{"formula": "Hf3ZrTa2W2Si4", "sg": "Pm, monoclinic", "xc": "PBEsol", "calculated band gap [eV]": 0.0}
{"formula": "Mg3RhAl3Si2", "sg": "P-62m", "xc": "PBEsol", "calculated band gap [eV]": 0.0}
{"formula": "Ir-Co-Cu-Al compound IrCoCuAl", "case": "thin film exposing the (110) face, thickness ~8 Å, Ga replacing the outermost Al atoms", "xc": "LDA", "calculated band gap [eV]": 0.0}
{"formula": "MgCd3S3Se", "sg": "P3m1", "case": "(11-20) surface, 6.2 Å film", "xc": "r²SCAN", "calculated band gap [eV]": 2.6}
{"formula": "Ga2S2Te", "sg": "R-3m, rhombohedral", "case": "isolated sheet, 1L", "xc": "HSE06+D3(BJ)", "calculated band gap [eV]": 0.0}
{"formula": "KNaPH", "sg": "P3m1, trigonal", "case": "(11-20)-oriented surface, 9.9 Å thick", "xc": "LDA", "calculated band gap [eV]": 0.8}
{"formula": "MgZr2", "sg": "C2/m", "case": "(10-11) surface, 13.7 Å film", "xc": "HSE06", "calculated band gap [eV]": 0.0}
{"formula": "WMo2SSe5", "sg": "Cm", "xc": "GLLB-SC", "calculated band gap [eV]": 1.4}
{"formula": "In5SnSb2AsTe", "sg": "P1, triclinic", "xc": "PBEsol", "calculated band gap [eV]": 0.0}
{"formula": "Rb2TcBr2I4", "sg": "C2/m, monoclinic", "xc": "HISS", "calculated band gap [eV]": 0.0}
{"formula": "In5AlAs2P4", "sg": "P1, triclinic", "xc": "r2SCANh", "calculated band gap [eV]": 1.7}
{"formula": "Mn-Fe compound Mn5Fe2", "sg": "C2/c, monoclinic", "case": "(001)-oriented surface, 9.4 Å thick", "xc": "PBEsol", "remark": "doubtful", "calculated band gap [eV]": 0.0}